Computed values

hexagonal silicon carbide in P-6m2, no. 187 / PBEsol / electronic density of states near the Fermi level (within about 0.2 eV) 0.283 states/eV per atom / Fermi velocity averaged over the Fermi surface 10.88 10⁵ m/s / total energy per atom referenced to the zinc-blende (B3) structure 1234 meV per atom
kotulskite (palladium monotelluride) in P63/mmc, no. 194, +1.5% (0001) biaxial strain / PBE / electronic density of states near the Fermi level (within about 0.2 eV) 0.507 states/eV per atom / Fermi velocity averaged over the Fermi surface 6.000 10⁵ m/s
B2 PdCa / PBEsol / electronic density of states near the Fermi level (within about 0.2 eV) 0.401 states/eV per atom / Voigt–Reuss–Hill shear modulus 20.95 GPa / E_Hill 56.58 GPa / elastic stiffness c11 78.93 GPa / elastic stiffness c12 55.01 GPa / elastic stiffness c44 30.48 GPa
tetragonal NbMo3 in P4/mmm, no. 123 / PBEsol / electronic density of states near the Fermi level (within about 0.2 eV) 0.515 states/eV per atom / Fermi velocity averaged over the Fermi surface 7.188 10⁵ m/s / Voigt–Reuss–Hill shear modulus 111.3 GPa / E_Hill 291.8 GPa / elastic stiffness c11 396.1 GPa / elastic stiffness c12 221.3 GPa
B2 BePd in Pm-3m, no. 221 / PBEsol / electronic density of states near the Fermi level (within about 0.2 eV) 0.401 states/eV per atom / Fermi velocity averaged over the Fermi surface 6.019 10⁵ m/s / direction-averaged ωp 7.123 eV / mean ρ0 × λ over crystal directions 7.812 10⁻¹⁶ Ω m²
hexagonal titanium in P6/mmm, no. 191 / WC / electronic density of states near the Fermi level (within about 0.2 eV) 0.971 states/eV per atom / Fermi velocity averaged over the Fermi surface 2.299 10⁵ m/s
cubic NbMo in Pm-3m, no. 221 / PBE / electronic density of states near the Fermi level (within about 0.2 eV) 0.577 states/eV per atom / Fermi velocity averaged over the Fermi surface 8.594 10⁵ m/s / direction-averaged ωp 8.500 eV / mean ρ0 × λ over crystal directions 6.230 10⁻¹⁶ Ω m² / Voigt–Reuss–Hill shear modulus 81.12 GPa / E_Hill 216.3 GPa
rhombohedral TiTaGe2 in R-3m, no. 166 / WC / electronic density of states near the Fermi level (within about 0.2 eV) 0.593 states/eV per atom / Fermi velocity averaged over the Fermi surface 4.067 10⁵ m/s
HfTaC2 in P-6m2 / LDA / electronic density of states near the Fermi level (within about 0.2 eV) 0.284 states/eV per atom / Fermi velocity averaged over the Fermi surface 6.070 10⁵ m/s
hexagonal Hf3MoN4 in P-6m2, no. 187, keeping the Hf3ZrN4 lattice / PBE+SOC / electronic density of states near the Fermi level (within about 0.2 eV) 0.576 states/eV per atom
hcp scandium / optB88-vdW (remark: doubtful) / electronic density of states near the Fermi level (within about 0.2 eV) 1.988 states/eV per atom
NbRh3 in Pm-3m / r2SCAN / electronic density of states near the Fermi level (within about 0.2 eV) 0.526 states/eV per atom / Fermi velocity averaged over the Fermi surface 5.550 10⁵ m/s